Simulation summary

single Mg adatom at an A step (with a square microfacet) of Au(111); DFT (PBEsol) (remark: the same calculation in r2SCAN+rVV10 missed its lab check on metal adatoms; the adatom is metastable, as it's lower once it enters or rearranges the surface); adsorption energy at the step foot, relative to the free atom (negative = bound) -3.007 eV
reactant complex of the gas-phase ligand exchange YCp3 + AlCl3 → YCp2Cl + AlCpCl2, total electron spin 0; r2SCAN-D4//ωB97X-D3(BJ) (remark: not checked against measurements); enthalpy at 298 K with respect to the infinitely separated reactants -91.1 kJ mol⁻¹
SiH3N(CH3)2* splitting into N(CH3)2* and SiH3* on the (111) facet of C54-TiSi2, Si-terminated, with 10.3 Cl per nm² preadsorbed, 1.36 nm² of surface per periodic cell; harmonic transition-state theory on RPBE//rev-vdW-DF2 (remark: the layer has a lower arrangement that the search missed; the barrier may be too high, as the path starts above the reactants' lowest state; the surface itself rearranges; counts from the reactant's rearranged layer; the top may be too high, as its layer is in a higher form than the reactant's; may include a further rebuilding of the surface; DFT didn't follow the whole path; may be too fast, as any rise to the separated fragments isn't counted); log10 of the reactive sticking coefficient at 300 °C, neglecting site blocking by the layer -41.7
Si(OH)F2–OSiH3 + H3O⁺(aq) (Si–O acid hydrolysis, SiO2 cluster model), plus 2 explicit H2O, etchant conc. 1 M, proceeding associatively; LC-ωPBE-D3(BJ)/SMD//B3LYP-D4 (remark: this method missed its lab check; probably too high, as the hydronium must stay beside the bond); relative Gibbs energy of intermediate 3 (adduct, 25 °C, separated reactants = 0) 69.5 kJ mol⁻¹; free energy of the Si–O bond-breaking transition state TS4 relative to the isolated reactants at 25 °C 74.6 kJ mol⁻¹; product-complex free energy at 25 °C, referenced to the free reactants 48.0 kJ mol⁻¹
gaseous S(OiPr)2, name: diisopropoxosulfur; ωB97M-V//ωB97X-D3(BJ); S 3p character of the excess-electron orbital in the relaxed anion 57 %; O 2p character of the excess-electron orbital in the relaxed anion 35 %; root-mean-square orbital radius r_rms of the excess electron (relaxed anion) 1.8 angstrom
vacancy-compensated Sr-doped Hf0.5Zr0.5O2 (monoclinic, P21/c) with 3.12% Sr on cation sites and 1.56% vacancies on O sites, coherent with the (001) plane of the polar phase at 0% biaxial strain, in its own most stable orientation, one SQS supercell (Zr16Hf15SrO63); DFT-LDA (remark: not checked against measurements); energy referenced to the polar Pca21 film -24.9 meV per formula unit
interstitial O in amorphous In-Ga-Zn-O with an In:Ga:Zn atomic ratio of 5:1:6, at a site where it rests at charge 0 as a peroxide ion, with O bonded to In at 2.17 Å, Zn at 2.21 Å, In at 2.55 Å, and O bonded to In at 2.13 Å, In at 2.38 Å, In at 2.41 Å; r2SCAN meta-GGA (remark: a learned potential made the glass; not checked against measurements, and a related check on crystals missed; a single hole may be bound too weakly; one site in one model; a lower form of another sort isn't counted); (1−/2−) charge transition level below the CBM 0.95 eV; (1−/2−) charge transition level above the VBM 0.02 eV
wurtzite GaN co-doped with Sr (16.7% of cation sites) and Ge (16.7% of cation sites), 0 GPa, one Ga32Sr8Ge8N48 quasirandom supercell, spatially uniform +P to −P switching through P6_3/mmc; r2SCAN+rVV10 (remark: not checked against measurements); energy barrier for polarization reversal 443.4 meV per formula unit; energy offset of the reversed-polarization state from the starting state, without dopant migration -5.7 meV per formula unit; spontaneous polarisation along c, taken as half the switched charge 122.9 μC cm⁻²
wurtzite aluminium nitride, calcium atom occupying an aluminum lattice site adjacent to a sulfur atom occupying a nitrogen lattice site, charge +1, spin 1/2, about Cs symmetry, nucleus: N with 4 Al at 1.86 to 1.91 Å, 2.78 Å from the atom with the most spin, mean of 2 alike; r2SCAN on HSE06 geometries (remark: in a test radical the isotropic part was over 25% off the all-electron value); ¹⁴N isotropic hyperfine coupling constant 4.95 MHz; axial part b of the ¹⁴N hyperfine interaction (A∥ = a_iso + 2b) 3.68 MHz
HfS2 (P-3m1) with Nb on 11.1% of the Hf sites (1.7×10²¹ cm⁻³), bulk layered crystal, periodic array of neutral dopants, at the undoped r2SCAN+rVV10 lattice, no spin-orbit coupling; r2SCAN on r2SCAN+rVV10 geometries (remark: not checked against measurements; its carriers are neither clearly free nor bound); computed centroid of the second-lowest majority-spin Nb-d-derived gap state relative to E_VBM 1.29 eV; computed bottom of the second-lowest majority-spin Nb d level in the gap (above the valence band edge) 1.03 eV; computed top of the second-lowest majority-spin Nb d level in the gap (above the valence band edge) 1.37 eV; percentage occupation of the second-lowest majority-spin Nb d-derived level in the band gap 0.0 %; share on Nb of the second-lowest majority-spin Nb d level in the gap 59 %
the reaction CH2CCC* → CH2C* + C2* on Co/Si-terminated CoSi2(110); rev-vdW-DF2 (remark: the barrier may be too low, as DFT didn't follow the whole path); length of the breaking C-C bond at the TS 2.31 angstrom; transition-state imaginary-mode wavenumber with immobile slab atoms, sign dropped 267 cm^-1; q_Bader(ads) at the TS -2.48 e; ZPE difference between transition state and initial state -0.08 eV
gas-phase reaction MoH2Cp2 + SiF(OH)(OSiH3)2 → MoH(OSiF(OSiH3)2)Cp2 + H2, second reactant: a molecular model of a silanol beside a fluoride; surface modeled: silica; ωB97X-D3(BJ); Mo–H bond distance (reacting bond, first reactant) 1.67 angstrom; Mayer bond order of the reacting Mo-H bond in the first reactant 0.84; Hirshfeld charge q_Mo in reactant 1 0.35 e; H–O interatomic distance for the bond undergoing reaction in the second reactant 0.96 angstrom; Mayer bond order of the reacting H-O bond in the second reactant 0.93
carbon substituting for silicon with added hydrogen close to the interface between Si4O5N2 and Si(001), 3.5 Å deep in Si, measured from interface 1; r2SCAN meta-GGA (remark: one site in one model; one charge is only metastable; the same calculation in HSE06 missed its lab check); Fermi energy relative to the Si VBM at which charge states +1 and 0 are equally stable -0.03 eV; Fermi energy relative to the Si VBM at which charge states 0 and -1 are equally stable 0.84 eV
on Rh(211), the step BH2OC(CH3)(CHC(CH3)(O))(a) → acac(a) + BH2(a), acac: acetylacetonate; RPBE//rev-vdW-DF2 (remark: a lower, chelated state may have been missed); barrier height from the adsorbed reactant to the transition state 0.69 eV
α-quartz SiO2(10-10) with 7.6 vicinal ≡Si-OH per nm², intact adsorbed BCl3, adsorbed at a surface density of 0.76 × 10¹⁴ per cm²; r2SCAN on r2SCAN+rVV10 geometries; vacuum-level shift upon adsorption (vs. the adsorbate-free surface) 0.59 eV
GaAs(110) (clean surface), surface Ga atom (bonded to 3 As, and to F of the adsorbate; 2.4 Å below the adsorbate-free surface's top heavy atom) beside reacted ClF3 (split into Cl (on As), F (on As) and 2 × F (on Ga)), adsorbed at a surface density of 0.74 × 10¹⁴ per cm²; HSE06 ΔSCF on r2SCAN+rVV10 geometries (remark: its lab check passed, but had no case like this; its calibration, in a metal, may not carry over; other products may be lower); binding energy E_b of the gallium 2p3/2 level with respect to the vacuum level of the surface without adsorbates (calibrated to one measured line) 1122.37 eV